DFT results

H_i defect in amorphous Sn-Zn oxide, cation ratio Sn:Zn = 1:2, 154-atom sample no. 5
functional: HISS
remark: a learned potential made the glass; the activation energy is too high, to judge by measurements on In-Ga-Zn oxides
long-range E_m from the lowest-energy site in the +1 charge state: 1.27 eV

interstitial H in amorphous In-Ga-Sn oxide (In:Ga:Sn = 4:1:1), 155-atom sample no. 3
functional: HISS
remark: a learned potential made the glass; the activation energy is too high, to judge by measurements on In-Ga-Zn oxides
long-range E_m from the lowest-energy site in the +1 charge state: 1.41 eV

O-site vacancy in 1:3 In:Zn amorphous oxide (cation atomic ratio), 153-atom sample no. 1
functional: DD-PBE0
remark: a learned potential made the glass; not checked against measurements; corrected for the glass's own relaxation
long-range E_m from the lowest-energy site in the +2 charge state: 1.52 eV

H_i defect in amorphous In-Sn oxide, cation ratio In:Sn = 9:1, 153-atom sample no. 1
functional: HSE06 (relaxed in HSE06)
remark: a learned potential made the glass; the activation energy is too high, to judge by measurements on In-Ga-Zn oxides
long-range E_m from the lowest-energy site in the +1 charge state: 1.42 eV